Calculated properties

crystal, case, method, remark, Bader atomic charge Q(Ni) of the reacting atom in the transition-state structure [e]
amorphous SiO2 with 4.1 OH per nm², "reaction O-H* + O-Ni(acac)* → (O)2Ni* + Hacac (later ligand exchange; following O-H* + Ni(acac)2 → O-Ni(acac)* + Hacac; the grafted Ni is bonded to one O, one OH and one Si of the surface), 1.45 nm² cell", r²SCAN+rVV10, a structure isn't fully relaxed; one patch of a glass that a learned potential made, 1.10